When an ordered monolayer of the phosphonic acid C12H27O3P (R-PO(OH)2 → RPO3H* + H*, R = dodecyl, H* on a surface anion) on bare m-HfO2(001) surface (2.53 molecules per nm², 2 per cell) is calculated with r2SCAN+rVV10 on rev-vdW-DF2 geometries (remark: not checked against measurements; protons moved, so the layer isn't quite the equation's product; includes a rearrangement of the surface), the reaction energy per molecule (from the uncoated surface and the gas, negative if favourable) is -5.11 eV.
When an O atom (bonded to 2 Ga and 1 Zn; 2.74 Å from the defect) at an O vacancy holding one H (charge +1; as H on metal; the missing O was bonded to 1 Ga and 2 Zn; nearest metals Ga at 1.8 Å, Zn at 2.1 Å, Zn at 2.8 Å, In at 3.1 Å and Ga at 3.7 Å) in low-density a-InGaZnO4 model with ρ = 4.75 g·cm⁻³ is calculated with HSE06 on r2SCAN geometries (remark: such values missed their lab check; a learned potential made the glass), the quadrupole coupling C_Q of ¹⁷O is 5.60 MHz.
We ran RPBE//rev-vdW-DF2 on the reaction of MoCl4 gas with 2 HCOOH gas to form solid molybdenum, 2 CO2(g) and 4 HCl(g) (remark: this method missed its lab check, putting depositions too far uphill) and found that its electronic reaction energy is 0.46 eV, its reaction free energy with each gas at 1 bar (200 °C) is -1.54 eV, its reaction free energy with each gas at 1 bar (300 °C) is -1.88 eV and its reaction free energy with each gas at 1 bar (400 °C) is -2.23 eV.
We ran DD-RSH-CAM on an interstitial Al atom in zincblende gallium(III) phosphide [F-43m] (remark: the guest may have taken a host atom's site) and found that its distance from the Al atom to its nearest neighbour, P (charge +1) is 2.30 Å.
We ran RPBE on rescaled r2SCAN geometries on a freestanding 0.8-nm-diameter nanowire oriented along the [2-1-10] direction of ruthenium metal (Ru) [P6_3/mmc] (10 atoms per repeat) (remark: functionals differ widely on its moments) and found that its largest atomic magnetic moment is 0.00 μB.
When one Cu atom on free-standing graphene with a single C vacancy, at 4% biaxial tension (where it lands) is calculated with r2SCAN+rVV10, the Bader charge of Cu is 0.67 e, the Hirshfeld moment of Cu is 0.83 μB, the net spin moment is 3 μB and the shortest Cu-C distance is 1.85 Å.
We ran DFT-r2SCAN on an O atom (bonded to 1 In and 2 Ga; 3.73 Å from the defect) at interstitial H (charge -1; as a hydroxyl; nearest metals Ga at 2.3 Å, In at 2.5 Å, In at 2.8 Å, In at 3.1 Å and In at 3.4 Å) in amorphous ternary oxide containing indium and gallium in a mole ratio of 1 to 1 (remark: not checked against measurements; a learned potential made the glass; metals trap two of the electrons, and in HSE06 such forms are almost never as stable as charge +1; includes a lasting rearrangement of the glass; without the cell's charged background, about 0.2 eV higher per unit of positive charge; with the core hole its sign may differ) and found that its initial-state O 1s binding-energy shift (relative to its element's mean in the defect-free film) is 0.58 eV and its initial-state O 1s binding-energy shift (relative to the same atom without the defect) is 0.04 eV.
When the reaction O-H* + SiPh(OMe)3 → O-SiPh(OMe)2* + MeOH (SiPh(OMe)3 = trimethoxy(phenyl)silane) on amorphous SiO2 with 4.1 OH per nm² (1.45 nm² cell) is calculated with r2SCAN+rVV10 (remark: not checked against measurements; one patch of a glass that a learned potential made; the slab has a lower form), the reaction energy (from the separated reactants to the adsorbed products) is -1.46 eV, the reaction energy (from the separated reactants to the separated products) is -0.95 eV and the desorption energy of the gaseous product is 0.52 eV.
We ran DFT-HSE06 on substitutional defect Cl_Se in an unsupported 1T-PtSe2 sheet one monolayer thick (remark: a hybrid suits the metal reservoir poorly; a lower bound, as the guest's own compounds aren't counted; not checked against measurements) and found that its formation energy when neutral (Pt-rich, with Cl from Cl2 gas) is -0.18 eV and its formation energy when neutral (Se-rich, with Cl from Cl2 gas) is 0.60 eV.
When the gas-phase dissociative electron attachment e⁻ + Ta(O)H(OiPr)2 → Ta(O)H(OiPr)⁻ + OiPr is calculated with B2GP-PLYP-D3(BJ)//ωB97X-D3(BJ) (remark: not checked against measurements), the thermochemical threshold energy at 0 K is 4.59 eV.
We ran optB88-vdW//rev-vdW-DF2 on AlClF* dissociation to AlF* + Cl* on the RhAl(110) surface exposing both Al and Rh (remark: the same calculation in rev-vdW-DF2 missed its lab check) and found that its activation barrier from the adsorbed reactant is 0.30 eV.
We ran RPBE at r2SCAN's lattice on C on Si's site next to O on C's site in 4H-SiC [P63mc] (4H polytype, charge +2, Cs symmetry, local vibrational mode: the highest of 2) and found that its harmonic wavenumber is 1022 cm-1.